Simulation summary

the study of doping limits (r2SCAN, against HSE06's band edges) run on CdIn4As4Se (R3m, No. 160) finished: n-type pinning energy below the CBM = -0.704 eV, p-type doping limit relative to the valence band maximum = 0.15 eV
the study of doping limits (r2SCAN, against HSE06's band edges) run on Au5GeO4 (P21/c, No. 14) finished: n-type pinning energy below the CBM = 0.18 eV, p-type doping limit relative to the valence band maximum = -0.52 eV
the study of doping limits (r2SCAN+rVV10, against HSE06's band edges) run on CaCd3S4 (P-43m, No. 215) finished: n-type pinning energy below the CBM = -0.29 eV, p-type doping limit relative to the valence band maximum = 0.46 eV
the study of doping limits (r2SCAN, against HSE06's band edges) run on Ga4GeSb2Te (I-42m) finished: n-type pinning energy below the CBM = 0.455 eV, p-type doping limit relative to the valence band maximum = -0.05 eV
the study of doping limits (r2SCAN, against HSE06's band edges) run on PrRhO3 (Pnma, No. 62) finished: n-type pinning energy below the CBM = 0.418 eV, p-type doping limit relative to the valence band maximum = -1.48 eV
the study of doping limits (r2SCAN, against HSE06's band edges) run on CaB2C2 (I4/mcm, No. 140) finished: n-type pinning energy below the CBM = -1.94 eV, p-type doping limit relative to the valence band maximum = -0.24 eV
the study of doping limits (r2SCAN, against HSE06's band edges) run on HgZn3Se4 (Pmn21, No. 31) finished: n-type pinning energy below the CBM = -0.02 eV, p-type doping limit relative to the valence band maximum = -0.46 eV, lesser of the p-type doping limit above E_V and the n-type doping limit below E_C = -0.46 eV
the study of doping limits (r2SCAN, against HSE06's band edges) run on chalcopyrite copper thiogallate finished: n-type pinning energy below the CBM = 0.71 eV, p-type doping limit relative to the valence band maximum = -0.33 eV, higher of the two doping limits, each measured into the gap from its band edge = 0.71 eV
the study of doping limits (r2SCAN, against HSE06's band edges) run on Ca3SbN (Pm-3m) finished: n-type pinning energy below the CBM = -1.00 eV, p-type doping limit relative to the valence band maximum = -0.33 eV
the study of doping limits (r2SCAN, against HSE06's band edges) run on CuZn2GaS4 (Cm) finished: n-type pinning energy below the CBM = 0.53 eV, p-type doping limit relative to the valence band maximum = 0.09 eV, lesser of the p-type doping limit above E_V and the n-type doping limit below E_C = 0.09 eV
the study of doping limits (r2SCAN, against HSE06's band edges) run on CuMg2GaS4 (I-42m, No. 121) finished: n-type pinning energy below the CBM = 0.84 eV, p-type doping limit relative to the valence band maximum = 0.74 eV
the study of doping limits (r2SCAN+rVV10, against HSE06's band edges) run on AgCuZnGeSe4 (I-4) finished: n-type pinning energy below the CBM = 0.34 eV, p-type doping limit relative to the valence band maximum = 0.38 eV
the study of doping limits (r2SCAN+rVV10, against HSE06's band edges) run on BiInO4 (Cmmm, No. 65) finished: n-type pinning energy below the CBM = -1.80 eV, p-type doping limit relative to the valence band maximum = 1.57 eV
the study of doping limits (r2SCAN, against HSE06's band edges) run on orthorhombic calcium bismuth tantalate finished: n-type pinning energy below the CBM = 1.09 eV, p-type doping limit relative to the valence band maximum = 1.38 eV
the study of doping limits (r2SCAN+rVV10, against HSE06's band edges) run on Pb2Bi2Se5 (P-3m1, No. 164) finished: n-type pinning energy below the CBM = 0.04 eV, p-type doping limit relative to the valence band maximum = 0.26 eV, higher of the two doping limits, each measured into the gap from its band edge = 0.26 eV
the study of doping limits (r2SCAN, against HSE06's band edges) run on sodium indate (R-3m, No. 166) finished: n-type pinning energy below the CBM = -0.71 eV, p-type doping limit relative to the valence band maximum = 0.80 eV